{"formula": "Mo2N", "sg": "P6_3/mmc", "xc": "PBEsol", "E_f [eV/atom]": -0.29, "measured": "Mo2N (phase not stated): formation enthalpy = -19.5 kcal/mol (298.15 K, combustion calorimetry)"}
{"formula": "Os3YLu6", "sg": "Pmma", "case": "spin-unpolarized", "xc": "r²SCAN", "E_f [eV/atom]": -0.29}
{"formula": "Tl5Pd3Na", "sg": "P6/mmm", "xc": "r²SCAN", "E_f [eV/atom]": -0.17}
{"formula": "AlMo2Sc2C2N", "sg": "P6_3/mmc", "xc": "PBEsol", "E_f [eV/atom]": -0.84}
{"formula": "TlRb2AsI6", "sg": "R-3", "xc": "r2SCAN+rVV10", "E_f [eV/atom]": -0.89}
{"formula": "Tl5Li3Sb", "sg": "P6_3/mcm", "xc": "r²SCAN", "E_f [eV/atom]": -0.15}
{"formula": "NbHg3OF5", "sg": "Cm", "xc": "vdW-DF3-opt2", "E_f [eV/atom]": -2.07}
{"formula": "NaRhF4", "sg": "Cmmm", "xc": "r2SCAN+rVV10", "E_f [eV/atom]": -2.22}
{"formula": "Bi2Ba8P3I", "sg": "C2", "xc": "r2SCANh", "E_f [eV/atom]": -1.38}
{"formula": "SnZr2Sc", "sg": "P4/mmm", "xc": "r²SCAN", "E_f [eV/atom]": -0.40}
{"formula": "orthorhombic NaBF4", "xc": "r²SCAN", "E_f [eV/atom]": -3.18, "measured": "formation enthalpy = -1844.7 kJ/mol (298 K)"}
{"formula": "AcGeSb", "sg": "Cmcm", "xc": "r2SCAN+rVV10", "E_f [eV/atom]": -0.89}
{"formula": "Cu2LaSi2", "sg": "I4/mmm", "xc": "r2SCAN+rVV10", "E_f [eV/atom]": -0.63}
{"formula": "Al2Ga2Ca", "sg": "I4/mmm", "xc": "r²SCAN", "E_f [eV/atom]": -0.41}
{"formula": "Cu2IBr", "sg": "P3m1", "xc": "r2SCAN+D4", "E_f [eV/atom]": -0.23}
{"formula": "NbInTe2", "sg": "P-6m2", "xc": "vdW-DF3-opt2", "E_f [eV/atom]": -0.32}
{"formula": "LiCaFeN2", "sg": "P21/c", "xc": "r²SCAN", "E_f [eV/atom]": -0.75}
{"formula": "Pb2TeS", "sg": "R-3m", "xc": "r2SCAN+rVV10", "E_f [eV/atom]": -0.56}
{"formula": "TaH", "sg": "Cccm", "xc": "r²SCAN", "E_f [eV/atom]": -0.21}
{"formula": "RuTiSi", "sg": "Pnma", "xc": "r2SCAN+rVV10", "E_f [eV/atom]": -0.87}
{"formula": "CdBaAsH", "sg": "P3m1", "xc": "r²SCAN", "E_f [eV/atom]": -0.80}
{"formula": "Au4Mg2Sr", "sg": "I4/mmm", "xc": "r²SCAN", "E_f [eV/atom]": -0.67}
{"formula": "Ga2TiGe", "sg": "I-4m2", "xc": "r²SCAN", "E_f [eV/atom]": -0.29}
{"formula": "SnCaP2Se6", "sg": "P2_1", "xc": "r²SCAN", "E_f [eV/atom]": -0.67}
{"formula": "MoHf2Li10N8", "sg": "P2_1/m", "xc": "r²SCAN", "E_f [eV/atom]": -1.06}
{"formula": "KCuZrS3", "sg": "Cmcm", "xc": "PBE", "E_f [eV/atom]": -1.29}
{"formula": "Ba3AsBr3", "sg": "P2/m", "xc": "r²SCAN", "E_f [eV/atom]": -2.15}
{"formula": "Zr2Na2P2O", "sg": "I4/mmm", "xc": "r2SCAN+rVV10", "E_f [eV/atom]": -1.46}
{"formula": "SnPbCa", "sg": "R3m", "xc": "r²SCAN", "E_f [eV/atom]": -0.48}
{"formula": "HgBO2", "sg": "C2", "xc": "r2SCAN+rVV10", "E_f [eV/atom]": -1.69}
{"formula": "NbSm3O7", "sg": "C222_1", "xc": "r²SCAN", "E_f [eV/atom]": -3.58}
{"formula": "YScS2", "sg": "I41/amd", "xc": "PBEsol", "E_f [eV/atom]": -2.05}